Simulation summary

Sc4Mg3Zr in P4/mmm | r²SCAN | Sc-3d N(E_F) per eV per Sc atom 1.15 | Zr-4d N(E_F) per eV per Zr atom 0.95
CoGeSc₂Si in No. 12 | r²SCAN | Sc-3d N(E_F) per eV per Sc atom 0.77 | Co-3d N(E_F) per eV per Co atom 0.60 | Ge-4s N(E_F) per eV per Ge atom 0.013 | Ge-4p N(E_F) per eV per Ge atom 0.13 | Si-3p N(E_F) per eV per Si atom 0.19